Computed values

At the r²SCAN level, the point defect V(Ti)^{×} (site 1 of 2) in Ti4TaNb3C8 (C2/m, no. 12) (48 atoms/cell) shows an average outward displacement of the defect's nearest neighbors of 0.072 Å and a displacement d_max of the most displaced host atom of 0.100 Å.
According to r²SCAN, the point defect V(Mo)^{×} in Mo6IrPt (Pm-3, no. 200) (32 atoms/cell) has an average outward displacement of the defect's nearest neighbors of -0.062 Å and a displacement d_max of the most displaced host atom of 0.146 Å.